DFT results

Calculations on the first intermediate in the aqueous cleavage of the Si-O bond of Si(OSiH3)(OH)2-OSiH3 (a cluster model of SiO2) by H3PO4 (3 further explicit waters, etchant at 1 mol/L, associative path; at this point: adduct) with ωB97M-V/SMD//B3LYP-D4 yield a Si-O Wiberg bond order (bond to the leaving group) of 0.67, an intrinsic atomic orbital charge on the central Si of 1.87 e and an intrinsic atomic orbital charge on the leaving O of -1.02 e.